- H_i in a-Ga-Zn-O (Ga:Zn = 2:1), 168-atom sample no. 2: HSE06 (remark: a learned potential made the glass; the activation energy is too high, to judge by measurements) long-range diffusion barrier relative to the most stable site, q = +1 1.20 eV
- H_i in a-In-Zn-O (In:Zn = 1:2), 156-atom sample no. 4: HISS (remark: a learned potential made the glass; the activation energy is too high, to judge by measurements) long-range diffusion barrier relative to the most stable site, q = +1 1.29 eV
- H_i in a-In-Zn-O (In:Zn = 1:5), 150-atom sample no. 6: DD-PBE0 (remark: a learned potential made the glass; the activation energy is too high, to judge by measurements; the highest saddle's energy is only estimated) long-range diffusion barrier relative to the most stable site, q = +1 1.02 eV
- interstitial H in amorphous In-Zn oxide (In:Zn = 2:1), 168-atom sample no. 2: r2SCAN (remark: a learned potential made the glass; the activation energy is too high, to judge by measurements) long-range diffusion barrier relative to the most stable site, q = +1 1.34 eV
- interstitial H in amorphous InGaZnO4 of low density (5.24 g/cm³), 168-atom sample no. 3: HISS (remark: a learned potential made the glass; the activation energy is too high, to judge by measurements) long-range diffusion barrier relative to the most stable site, q = +1 1.37 eV
- oxygen vacancy in 4:2:3 amorphous In-Ga-Zn oxide (In:Ga:Zn cation ratio), 168-atom sample no. 4: HSE06 (relaxed in HSE06) (remark: a learned potential made the glass; not checked against measurements) long-range diffusion barrier relative to the most stable site, q = +2 1.31 eV
- oxygen vacancy in 1:1:2 amorphous In-Ga-Zn oxide (In:Ga:Zn cation ratio), 162-atom sample no. 6: HSE06 (relaxed in HSE06) (remark: a learned potential made the glass; not checked against measurements) long-range diffusion barrier relative to the most stable site, q = +2 1.19 eV
- H at an interstitial site in amorphous In-Ga-Zn oxide (In:Ga:Zn = 1:3:6 at. ratio), 154-atom sample no. 2: HSE06 (remark: a learned potential made the glass; the activation energy is too high, to judge by measurements) long-range diffusion barrier relative to the most stable site, q = +1 1.30 eV
- oxygen vacancy in amorphous indium–gallium oxide (In:Ga atomic ratio 3:1), 180-atom sample no. 1: DD-PBE0 (remark: a learned potential made the glass; not checked against measurements) long-range diffusion barrier relative to the most stable site, q = +2 1.30 eV
- H_i in a-In-Ga-O (In:Ga = 1:2), 180-atom sample no. 2: HISS (remark: a learned potential made the glass; the activation energy is too high, to judge by measurements) long-range diffusion barrier relative to the most stable site, q = +1 1.41 eV
- interstitial H in amorphous In-Ga-Zn oxide (In:Ga:Zn = 1:1:4), 156-atom sample no. 4: DD-PBE0 (remark: a learned potential made the glass; the activation energy is too high, to judge by measurements) long-range diffusion barrier relative to the most stable site, q = +1 1.19 eV
- oxygen vacancy in 2:1:2 amorphous In-Ga-Zn oxide (In:Ga:Zn cation ratio), 161-atom sample no. 2: DD-PBE0 (remark: a learned potential made the glass; not checked against measurements) long-range diffusion barrier relative to the most stable site, q = +2 1.42 eV
- a-In2O3:H_i, 180-atom sample no. 4: HSE06 (relaxed in HSE06) (remark: a learned potential made the glass; the activation energy is too high, to judge by measurements) long-range diffusion barrier relative to the most stable site, q = +1 1.34 eV
- an O vacancy in amorphous In-Ga-Zn oxide (In:Ga:Zn = 10:1:1), 177-atom sample no. 2: HSE06 (relaxed in HSE06) (remark: a learned potential made the glass; not checked against measurements) long-range diffusion barrier relative to the most stable site, q = +2 1.30 eV
- an O vacancy in amorphous In-Ga-Zn oxide (In:Ga:Zn = 2:3:1), 174-atom sample no. 6: r2SCAN (remark: a learned potential made the glass; not checked against measurements; a lower path may be missing) long-range diffusion barrier relative to the most stable site, q = +2 1.91 eV
- oxygen vacancy in 2:1:1 amorphous In-Ga-Zn oxide (In:Ga:Zn cation ratio), 171-atom sample no. 5: HSE06 (relaxed in HSE06) (remark: a learned potential made the glass; not checked against measurements) long-range diffusion barrier relative to the most stable site, q = +2 1.45 eV
- oxygen vacancy in amorphous gallium–zinc oxide (Ga:Zn atomic ratio 1:5), 150-atom sample no. 2: r2SCAN (remark: a learned potential made the glass; not checked against measurements) long-range diffusion barrier relative to the most stable site, q = +2 1.74 eV
- interstitial H in amorphous In-Zn oxide (In:Zn = 1:1), 162-atom sample no. 2: HSE06 (relaxed in HSE06) (remark: a learned potential made the glass; the activation energy is too high, to judge by measurements) long-range diffusion barrier relative to the most stable site, q = +1 1.23 eV
- H_i in a-Ga-Zn-O (Ga:Zn = 1:1), 162-atom sample no. 6: DD-PBE0 (remark: a learned potential made the glass; the activation energy is too high, to judge by measurements) long-range diffusion barrier relative to the most stable site, q = +1 1.39 eV
- H_i in a-Ga-Zn-O (Ga:Zn = 1:2), 156-atom sample no. 1: DD-PBE0 (remark: a learned potential made the glass; the activation energy is too high, to judge by measurements) long-range diffusion barrier relative to the most stable site, q = +1 1.27 eV
- H_i in a-In-Zn-O (In:Zn = 1:3), 153-atom sample no. 1: DD-PBE0 (remark: a learned potential made the glass; the activation energy is too high, to judge by measurements) long-range diffusion barrier relative to the most stable site, q = +1 1.22 eV